Task: estimate the harmonic transition-state theory on RPBE//rev-vdW-DF2 result for the reaction OH* → H* + O* on Ni/Si-terminated NiSi(010) (axes b < a < c).
Answer: base-10 logarithm of the forward reaction rate constant in s⁻¹ at 200 °C 2.0, base-10 logarithm of the forward reaction rate constant in s⁻¹ at 300 °C 3.8, base-10 logarithm of the forward reaction rate constant in s⁻¹ at 400 °C 5.1 and log10 of the reverse rate coefficient in s⁻¹ per surface site at 300 °C, for unit coverages of the reacting species 0.5

Q: What does harmonic transition-state theory on r2SCAN+rVV10//rev-vdW-DF2 give for the reaction Ru(CH2CHCHCH2)(PhEt)* → Ru(CH2CHCHCH2)* + PhEt* on Ru(0001) precovered with 0.6 PhEt per nm² (1.59 nm² cell, PhEt: ethylbenzene) (remark: the same calculation in rev-vdW-DF2 missed its lab check on clean surfaces' barriers; may be too fast, as any rise to the separated fragments isn't counted)?
A: The base-10 logarithm of the forward reaction rate constant in s⁻¹ at 200 °C is 10.9, the base-10 logarithm of the forward reaction rate constant in s⁻¹ at 300 °C is 11.3, the base-10 logarithm of the forward reaction rate constant in s⁻¹ at 400 °C is 11.6 and the log10 of the reactive uptake coefficient at 300 °C, excluding site blocking by the layer is 0.0.

Task: estimate the harmonic transition-state theory on r2SCAN+rVV10//rev-vdW-DF2 result for the reaction CO2* → CO* + O* on Pt(111) (remark: the same calculation in rev-vdW-DF2 missed its lab check on barriers).
Answer: base-10 logarithm of the forward reaction rate constant in s⁻¹ at 200 °C 0.8, base-10 logarithm of the forward reaction rate constant in s⁻¹ at 300 °C 2.5, base-10 logarithm of the forward reaction rate constant in s⁻¹ at 400 °C 3.7, log10 of the reverse rate coefficient in s⁻¹ per surface site at 300 °C, for unit coverages of the reacting species 3.0 and log10 of the reactive sticking probability at 300 °C -9.2

Task: estimate the harmonic transition-state theory on RPBE//rev-vdW-DF2 result for breakdown of Ti(HI)(NH)I₃ already adsorbed on N/Ti-terminated TiN(100) into Ti(NH)I₃* and HI* (remark: the barrier may be far too high, as the path may not begin at the reactant's lowest pose; only an estimate, as no saddle converged).
Answer: base-10 logarithm of the forward reaction rate constant in s⁻¹ at 200 °C 3.3, base-10 logarithm of the forward reaction rate constant in s⁻¹ at 300 °C 4.8, base-10 logarithm of the forward reaction rate constant in s⁻¹ at 400 °C 5.9 and log10 of the reverse rate coefficient in s⁻¹ per surface site at 300 °C, for unit coverages of the reacting species 4.4

Q: What does harmonic transition-state theory on r2SCAN+rVV10//rev-vdW-DF2 give for the dissociation of adsorbed MoOCl₄ into adsorbed MoCl₄ and O on Cl-precovered Mo(110) (5.3 Cl atoms per nm²) (supercell area of 1.12 nm²) (remark: the same calculation in rev-vdW-DF2 missed its lab check on clean surfaces' barriers; the layer rearranges into a higher form than its reference, and a lower one may exist; it may split as it lands; the saddle has no imaginary mode on a rigid slab; the barrier may be too low, as DFT didn't follow the whole path)?
A: The base-10 logarithm of the forward reaction rate constant in s⁻¹ at 200 °C is 8.3, the base-10 logarithm of the forward reaction rate constant in s⁻¹ at 300 °C is 9.1, the base-10 logarithm of the forward reaction rate constant in s⁻¹ at 400 °C is 9.6 and the log10 of the reverse rate coefficient in s⁻¹ per surface site at 300 °C, for unit coverages of the reacting species is -0.2.

Q: What does harmonic transition-state theory on RPBE//rev-vdW-DF2 give for the reaction tmm* → CH2C(CH)CH2* + H* on N-terminated ε-TaN(10-11) (tmm: trimethylenemethane)?
A: The base-10 logarithm of the forward reaction rate constant in s⁻¹ at 200 °C is 4.2, the base-10 logarithm of the forward reaction rate constant in s⁻¹ at 300 °C is 5.7, the base-10 logarithm of the forward reaction rate constant in s⁻¹ at 400 °C is 6.8 and the log10 of the reverse rate coefficient in s⁻¹ per surface site at 300 °C, for unit coverages of the reacting species is 3.2.

Task: estimate the harmonic transition-state theory on optB88-vdW//rev-vdW-DF2 result for the reaction SiICH3* → CH3* + SiI* on Si-terminated tetragonal MoSi2(112) (remark: the same calculation in rev-vdW-DF2 missed its lab check on barriers; the surface itself rearranges).
Answer: base-10 logarithm of the forward reaction rate constant in s⁻¹ at 200 °C -0.8, base-10 logarithm of the forward reaction rate constant in s⁻¹ at 300 °C 1.5, base-10 logarithm of the forward reaction rate constant in s⁻¹ at 400 °C 3.2 and log10 of the reverse rate coefficient in s⁻¹ per surface site at 300 °C, for unit coverages of the reacting species 0.5

Q: What does harmonic transition-state theory on rev-vdW-DF2 give for SiH₃F* → SiH₂F* + H* on the Si-terminated TaSi₂(10-12) surface (remark: this method missed its lab check on barriers)?
A: The base-10 logarithm of the forward reaction rate constant in s⁻¹ at 200 °C is 12.9, the base-10 logarithm of the forward reaction rate constant in s⁻¹ at 300 °C is 13.0, the base-10 logarithm of the forward reaction rate constant in s⁻¹ at 400 °C is 13.0, the log10 of the reverse rate coefficient in s⁻¹ per surface site at 300 °C, for unit coverages of the reacting species is 10.5 and the log10 of the reactive sticking probability at 300 °C is 0.0.